[RPBE] asymmetric coincidence-site-lattice GB in bcc Mo, Σ = 75, 52.2°, (3 -4 0)/(2 -11 10), with S interstitial, stability rank 49 (of 93 sites, from the most stable down) by ML interatomic potential, 0.67 solute atoms per nm² of area (remark: not checked against measurements): segregation energy relative to the most stable bulk Mo site (negative = bound) = -0.62 eV